ωB97M-V/SMD//B3LYP-D4 with no outer waters run on VF(H2O)5²⁺ (aq), geometry: octahedral, multiplicity: 3 finished: highest occupied molecular orbital (HOMO) energy = -10.426 eV, lowest unoccupied MO energy (orbital may be spatially diffuse) = -0.727 eV, solvation free energy (continuum model) = -971.6 kJ mol⁻¹, dipole moment about the center of mass = 6.99 D
ωB97M-V/SMD//B3LYP-D4 with no outer waters run on [Ga(CH3N5)2(OH)2(H2O)2]+ in water, octahedral, singlet, ligand bound by 2 ring N, protonated at ring N ×2; ligand, in any protonation state: 5-aminotetrazolate finished: highest occupied molecular orbital (HOMO) energy = -9.536 eV, lowest unoccupied MO energy (orbital may be spatially diffuse) = 0.557 eV, solvation free energy (continuum model) = -308.0 kJ mol⁻¹, dipole moment about the center of mass = 3.18 D